Calculated properties

HSE06 on r2SCAN geometries run on In-Ga-O in the amorphous phase (In:Ga at. ratio 2:1), O atom (bonded to 1 In and 2 Ga; 3.41 Å from the defect) at interstitial H (charge +1; as a hydroxyl; nearest metals In at 2.6 Å, Ga at 2.6 Å, In at 2.7 Å, In at 2.8 Å and In at 3.5 Å) (remark: such values missed their lab check; a learned potential made the glass) finished: quadrupole coupling C_Q of ¹⁷O = 4.91 MHz
r2SCAN+rVV10 on rescaled r2SCAN geometries run on moly disilicide [#139], neutral vacancy on the silicon sublattice (V_Si), removed Si referred to the pure element (remark: not checked against measurements; vacancy energies converge slowly with the cell's size in this crystal) finished: defect formation energy = 2.50 eV
optB86b-vdW on r2SCAN geometries run on platinum dialuminide [#225], chromium diffusing by the vacancy mechanism, on Al's site, paired with a vacancy of Al (remark: not checked against measurements) finished: solute-vacancy binding energy (positive if they attract) = -0.02 eV
r2SCAN run on H-decorated O vacancy near the Al2O3 interface on the In-terminated InP(001) surface, 0.1 Å into the amorphous Al2O3 from interface 1, the upper cation-terminated (001) face of InP against Al2O3 (remark: one site in one model; the passivant doesn't stay bonded at the defect; a nearby site is lower; a lower state of another sort isn't counted; includes a wider rearrangement of the stack; the same calculation in HSE06 missed its lab check) finished: transition level above valence band of InP (+3/+1) = 0.64 eV
PBEsol on HSE06 geometries run on 4H-carborundum [#186], magnesium–oxygen defect pair (Mg_Si–O_i), 4H polytype, charge -1, spin 1/2, on the quasi-cubic site of Si, about Cs symmetry, nucleus: Si with 4 C at 1.85 to 1.89 Å, 4.46 Å from the atom with the most spin, mean of 2 alike (remark: the isotropic part lacks core polarization) finished: isotropic ²⁹Si hyperfine coupling a = -13.2 MHz, axial ²⁹Si hyperfine coupling b (A∥ = a + 2b) = -1.61 MHz
CCSD(T)//ωB97X-D3(BJ) run on the gas-phase protolysis AlCl3 + CH3SH → Al(CH3S)Cl2 + HCl finished: reaction enthalpy at 298 K = 45.6 kJ/mol
r2SCAN with semicore states run on In-Zn-O in the amorphous phase (In:Zn at. ratio 1:2), In atom (bonded to 6 O at 2.10 to 2.33 Å), defect-free, quenched sample 7 (remark: such values missed their lab check, which had only other elements; a learned potential made the glass) finished: quadrupole coupling C_Q of ¹¹⁵In = 244 MHz
HSE06 run on bixbyite In2O3 [Ia-3], Hf on In's site next to a vacancy of In, charge -1, spin 1/2, on the In site with 6 O at a mean 2.18 Å and the In site with 6 O at a mean 2.19 Å, about C1 symmetry (remark: this charge is never the stable one) finished: net spin on all the Hf atoms = 0.00 electrons, net spin on all the In atoms = -0.02 electrons, net spin on all the O atoms = 1.02 electrons
RPBE on r2SCAN geometries run on copper dialuminide [#140], niobium diffusing by the vacancy mechanism, on Al's site, paired with a vacancy of Al (remark: not checked against measurements; activation energies built on it missed their lab check) finished: migration barrier (within the (110) plane) = 1.51 eV, upper bound on the migration barrier (in all three dimensions) = 2.80 eV, top of the highest hop in which the guest moves (above the lowest guest-vacancy pair) = 1.47 eV
HSE06 on r2SCAN+rVV10 geometries run on polar orthorhombic Hf0.5Zr0.5O2 (space group Pca2_1) with 3.12% of the cations replaced by La and 1.56% of the anions replaced by H, stress-free, one quasi-random Zr16Hf15LaO63H cell, uniform polarization reversal with oxygen crossing the cation planes, through Pbcm finished: calculated band gap (at the transition state) = 5.53 eV
r2SCAN on r2SCAN+rVV10 geometries run on NH2-, OH- and NH-terminated amorphous Si2N2O (1.7, 3.4 and 3.4 per nm², respectively), O atom (in HO2; bonded to O, and to Si of the surface) of the adsorbed product of the step NH2* + H2O2 → OOH* + NH3, coverage 0.85 per nm² (remark: one small patch, and a learned potential made the glass; the surface is metastable, as it has a lower form; the product may have lower forms; less sure, as electrons probably drifted into a level that the hole pulls down) finished: Bader charge of O (with the core hole, counting its charge) = -0.42 e, adsorbate's gain of Bader electrons with the core hole (which overstates the charge transfer) = 0.28
rev-vdW-DF2 on r2SCAN+rVV10 geometries run on Re single atom on defective free-standing 1H-MoSe2 monolayer with a seven-atom vacancy (1 Mo + its 6 Se neighbours) (remark: the same calculation in r2SCAN+rVV10 missed its lab check; includes a lasting relaxation of the sheet; the empty opening is metastable; a lower state that displaces an atom of the sheet isn't counted) finished: binding energy (at its deepest site, against the free atom, positive if bound) = 7.81 eV, energy relative to an adatom on the pristine sheet (at its deepest site) = -6.41 eV
r2SCAN run on lead zirconate titanate 50/50 [#160], iridium on the titanium site (Ir_Ti) finished: Bader charge of the Ir atom (defect charge -5) = -0.02 e
r2SCAN+rVV10 run on vacancy-containing ZrO2, antipolar o-phase (Pbca), 1.56% of O lattice sites unoccupied without compensation, clamped to the polar phase's (111) plane at +2% biaxial strain, in its own lowest orientation, Zr32O63 cell (remark: not checked against measurements) finished: calculated band gap (counting any defect levels) = 1.51 eV
r2SCAN+rVV10 run on isolated Mn adatom on monolayer WSe2 under 3% biaxial tensile strain (remark: this method missed its lab check on barriers; may depend on the cell and k-mesh) finished: hopping diffusion barrier in the easiest direction = 0.311 eV
r2SCAN+rVV10 run on Sc+W co-substituted Hf0.5Zr0.5O2 with the tetragonal P42/nmc structure (cation-site fractions: 12.5% Sc, 6.25% W), stress-free, one quasi-random Hf13Zr13Sc4W2O64 cell (remark: the tetragonal cell is distorted, and is tetragonal only on average) finished: effective coordination number of Sc = 6.0, mean bond length of Sc = 2.137 Å, effective coordination number of Hf = 6.3, mean bond length of Hf = 2.118 Å, effective coordination number of Zr = 6.6, mean bond length of Zr = 2.148 Å
PBEsol run on Si(100)-(2×1), with one H on each dimer atom, band of the scissor of CH2 bonded to C and N (mixed with the antisymmetric deformation of CH3 bonded to C; 3 modes per cell) at the reacting site after the step Si-H* + Hf(NEt2)4 → Si-Hf(NEt2)3* + HNEt2, 1.2 nm² cell (remark: the product may have lower forms) finished: harmonic wavenumber (intensity-weighted mean) = 1430 cm-1
r2SCAN run on V2N [P-31m], Ge migration by the vacancy mechanism, on V's site, paired with a vacancy of V finished: Bader charge of Ge (in the lowest state) = -0.82 e, magnetic moment of Ge (in the lowest state) = 0 μB, relaxation volume (in the lowest state) = 3.3 Å³, shortest Ge-V distance (in the lowest state) = 2.38 Å, shortest Ge-N distance (in the lowest state) = 2.92 Å
r2SCAN ΔSCF on r2SCAN+rVV10 geometries run on α-cristobalite SiO2(101) slab with single (Q3) silanols at a coverage of 4.9 nm⁻², N atom (in Cl3H2NW; bonded to 2 H and W) of the adsorbed product of the step O-WCl4* + NH3 → O-WCl3(NH2)* + HCl (earlier: WCl5 binds at O-H and loses Cl as HCl), coverage 0.61 per nm² (remark: its lab check passed, but had no case like this; the product may have lower forms) finished: core-level N 1s binding energy (from the vacuum level of the adsorbate-free surface, calibrated to one measured line) = 404.38 eV
HSE06 on r2SCAN geometries run on amorphous indium gallium zinc oxide with an atomic ratio of In:Ga:Zn = 1:1:2, O atom (bonded to 1 Ga and 2 Zn; 3.01 Å from the defect) at an O vacancy holding one H (charge -1; as H on metal; the missing O was bonded to 1 In, 1 Ga and 1 Zn; nearest metals Ga at 1.7 Å, In at 2.2 Å, Zn at 2.4 Å, Zn at 3.1 Å and Zn at 3.2 Å) (remark: such values missed their lab check; a learned potential made the glass; it may ionize in a larger cell; metals trap two of the electrons, and in HSE06 such forms are almost never as stable as charge +1) finished: quadrupole coupling C_Q of ¹⁷O = 4.94 MHz
RPBE//r2SCAN+rVV10 run on otherwise clean GaN(10-10), with one Si atom in the nearest like top site that isn't bonded to the site, reaction NH3(g) + CH3* → NH2* + CH4(g) (exchange with a surface group; the molecule's H atom bonds to the surface group's C atom, and the rest of the molecule stays on the surface) at a surface Ga atom, a neighbouring N bears H, 1.32 nm² cell (remark: not checked against measurements) finished: adsorption energy before reaction (negative if bound) = -1.26 eV, reaction energy (from the separated reactants to the separated products) = -0.98 eV, reaction energy (from the separated reactants to the adsorbed products, before desorption) = -0.79 eV, desorption energy of the gaseous product = -0.19 eV
binary-encounter-Bethe (BEB) theory on G0W0 levels//ωB97X-D3(BJ) run on gaseous MoF2(NH2), name: amidodifluoromolybdenum (remark: not checked against measurements) finished: peak total electron-impact ionization cross section = 10.3 Å², electron energy at the peak of the ionization cross section = 91 eV
LAK on r2SCAN geometries run on amorphous form of Ga2O3, O atom (bonded to 3 Ga at 1.78 to 1.96 Å), defect-free, quenched sample 5 (remark: such values missed their lab check; a learned potential made the glass) finished: quadrupole coupling C_Q of ¹⁷O = 4.43 MHz
RPBE run on single Rh adatom at a close-packed step on the V(110) surface (remark: the same calculation in r2SCAN+rVV10 missed its lab check on barriers; the adatom is metastable, as it's lower once it enters or rearranges the surface) finished: hopping barrier along the step's foot = 0.380 eV, barrier for descending the step by a hop, from its upper edge = 1.366 eV, barrier for descending the step by exchange, from its upper edge = 0.453 eV